Calculated properties

Compound	Symmetry	System	Method	Density of states within about 0.4 eV of the Fermi level [states/eV per atom]
Ge5Si3C6	Cm	Bi substituting for Ge (site 4 of 5), 1 in 15	HSE	0.125
Ca-Ir-Zn-Ga compound Ca2Ir4ZnGa3	P-4m2	neutral Ga antisite on the Ir site (site 3 of 3), 30-atom cell	HSE03	0.347